Simulation summary

Task: estimate the DFT (LDA) result for substitutional Al on the Sn site in ordered Sn0.125Si0.375Ge0.5 (P3m1, No. 156) (sublattice concentration 1/4).
Answer: N(E) within ~0.4 eV of EF 0.080 states/eV per atom